First-principles data

Compound  Symmetry  System  Functional  Computed Eg (direct) [eV]  observed
rhombohedral barium titanium oxide  R3m, no. 160  +0.5% uniaxial deformation along [11-20]  GW (G0W0 from HSE06)  4.586  unstrained BaTiO3 (tetragonal, P4mm): smallest direct gap = 3.05 eV (single crystal, 298 K, from k^2 extrapolation, optical absorption edge)